Crystal; Space group; Case; Method; Remark; Result
zinc-blende GaAs; F-43m; As on Ga's site next to Be on Ga's site, charge -1, Cs symmetry; PBEsol at r2SCAN's lattice; -; mean distance from Be to 4 As neighbours (for the defect's Be, 64-site cell, one k-point) 2.286 Å
amorphous Si3N4 with 4.3 NH2 and 4.3 NH per nm²; -; "reaction N-H* + Hf(NEtMe)4 → N-Hf(NEtMe)3* + HNEtMe (Hf(NEtMe)4 = tetrakis(ethylmethylamido)hafnium) at a full inhibitor layer of acetylacetone (enol) (bound by Hacac + NH2* → C5H7O2* + NH3; 3.4 per nm²), less one molecule per cell,, 1.16 nm² cell"; HSE06-D3(BJ)//r2SCAN+rVV10; "not checked against measurements; its edge-sharing tetrahedra may be unusually reactive; one patch of a glass that a learned potential made; the slab has a lower form"; "reaction energy (from the separated reactants to the adsorbed products) 1.70 eV; reaction energy (from the separated reactants to the separated products) 1.19 eV"
Ni_3 on fully CH3-terminated Si(111) (one CH3 on each top Si atom); -; lowest heaped or upright form; r2SCAN+rVV10; "may include a change of the surface itself; an atom lies within the surface"; "shortest Ni-Ni distance within the cluster 2.46 Å; shortest distance to a surface H atom 1.78 Å; net Bader charge on the cluster -0.67 e; net Hirshfeld spin moment on the cluster 0.0 μB; adhesion energy against the free cluster frozen in this shape (positive if bound) 8.61 eV"
adsorbate-free Ru(0001); -; "surface Ru atom (bonded to 9 Ru, and to 2 Si of the adsorbate; 0.1 Å above the adsorbate-free surface's top heavy atom) beside reacted Si2Cl6 (split into ClSi (on Ru), 3 × Cl (on Ru) and Cl2Si (on Ru)), coverage 0.99 per nm²"; r2SCAN+rVV10; other products may be lower; "shortest bond length Ru-Ru 2.66 Å; longest bond length Ru-Ru 2.82 Å; shortest bond length Ru-Si (to the adsorbate) 2.28 Å; longest bond length Ru-Si (to the adsorbate) 2.36 Å"
non-crystalline In–Ga–Zn oxide with [In]:[Ga]:[Zn] = 10:1:1; -; "In atom (neighbours O at 2.01, 2.05, 2.08, 2.26 and 2.34 Å; nearest metal In at 3.27 Å; 2.51 Å from the defect) at an O vacancy (charge +2; the missing O was bonded to 3 In and 1 Zn; nearest metals In at 2.5 Å, In at 2.5 Å, In at 2.6 Å, Zn at 2.7 Å and In at 3.3 Å)"; r2SCAN; "such values missed their lab check, which had only other elements; a learned potential made the glass; the sign means little, as η is near 1"; "quadrupole coupling C_Q of ¹¹⁵In -272 MHz; field-gradient asymmetry η 0.98"
non-crystalline In–Ga–Zn oxide with [In]:[Ga]:[Zn] = 1:1:4; -; "O atom (neighbours Zn at 1.91 Å (which has 4 O), Zn at 1.93 Å (4 O), Zn at 2.02 Å (3 O), Zn at 2.14 Å (3 O); 2.83 Å from the defect) at an O vacancy (charge 0; the missing O was bonded to 4 Zn; nearest metals Zn at 1.7 Å, Zn at 1.9 Å, Zn at 1.9 Å, Zn at 3.0 Å and In at 3.4 Å), 1 eV broadening, energy scale calibrated to ZnO's measured peak"; r2SCAN with a full core hole; "such values missed their lab check; a learned potential made the glass"; "onset of the O K-edge absorption (where the cross-section reaches 0.25 Mb) 531.64 eV; centroid of the O K-edge absorption (over 528 to 548 eV) 538.59 eV; peak energy of the O K-edge absorption (1st of 2 peaks) 536.0 eV; peak energy of the O K-edge absorption (2nd of 2 peaks) 543.2 eV"
the reaction CHNH2* → NH2* + CH* on Al-terminated Al3Ta(110); -; -; rev-vdW-DF2; -; "C-N distance in the transition state (breaking bond) 2.14 Å; magnitude of the transition state's imaginary frequency (rigid slab) 325 cm-1; net Bader charge on the adsorbate in the transition state -1.84 e; zero-point correction to the forward barrier -0.11 eV"
dissociative ionization of gaseous AgCl by electron impact to give Ag + Cl⁺ + 2 e⁻; -; -; B2GP-PLYP-D3(BJ)//ωB97X-D3(BJ); not checked against measurements; thermochemical threshold energy at 0 K 15.97 eV